[r2SCAN + SOC] platinum tin sulfide (PtSnS4) (C2/m): undoped electrical conductivity over relaxation time along the best-conducting direction at 900 K = 0.0042 ×10¹⁸ per Ω m s, second-largest principal value of intrinsic σ/τ at 900 K = 0.0021 ×10¹⁸ per Ω m s, smallest eigenvalue of the σ/τ tensor at zero doping and 900 K = 0.0014 ×10¹⁸ per Ω m s
[PBEsol+U] kusachiite (copper bismuth oxide): position of the strongest infrared absorption band = 447 cm-1, intensity of the strongest IR band = 2014 km/mol, ΣI_IR = 5639 km/mol, highest infrared-active longitudinal optical mode frequency = 547 cm-1